Q: What does MS2 give for Pb3Ga5 [C222] (on the lattice of Pb3Sn5) (remark: doubtful: a control may not isolate what it is meant to, or may not be quite as described)?
A: The density of states N(E) averaged over approximately EF ± 0.2 eV is 0.537 states/eV per atom.

Task: estimate the rev-vdW-DF2 result for CdIrLi2 [F-43m].
Answer: density of states N(E) averaged over approximately EF ± 0.2 eV 0.355 states/eV per atom and mean magnitude of the group velocity on the Fermi surface 5.258 10⁵ m/s